Calculated properties

DFT (r2SCAN) gives an ordered alloy with C on 1 of 32 Si sites in Si in Fd-3m (neutral Si31C cell of symmetry I-43m, in shear on (111) along [11-2], other stresses relaxed) a true shear stress (at 42% shear strain) of 8.68 GPa.
DFT (PBEsol) gives an ordered alloy with Sc on 1 of 6 Al sites in AlN in P63mc (wurtzite structure, neutral Al5ScN6 cell of symmetry P31m, in shear on (10-10) along [-12-10], other stresses relaxed) a true shear stress (at 21% shear strain) of 12.3 GPa, a true shear stress (at 22.8% shear strain) of 12.1 GPa and a true shear stress (at 24.5% shear strain) of 11.7 GPa.
RPBE predicts that an ordered alloy with C on 1 of 8 In sites in InP in F-43m (neutral In7CP8 cell of symmetry F-43m, in shear on (111) along [11-2], other stresses relaxed) has a true shear stress (at 21% shear strain) of 2.53 GPa, a true shear stress (at 22.8% shear strain) of 2.48 GPa and a true shear stress (at 24.5% shear strain) of 2.04 GPa.
DFT (r2SCAN) gives GaN in P63mc (wurtzite structure, under a constant hydrostatic pressure of 8 GPa, in shear on (0001) along [1-100], other stresses relaxed, stress and strain counted from the hydrostatic state) a true shear stress (at 1.4% shear strain) of 1.35 GPa, a true shear stress (at 3.5% shear strain) of 3.36 GPa, a true shear stress (at 7% shear strain) of 6.65 GPa, a true shear stress (at 10.5% shear strain) of 9.71 GPa, a true shear stress (at 14% shear strain) of 12.5 GPa and a true shear stress (at 17.5% shear strain) of 15.0 GPa.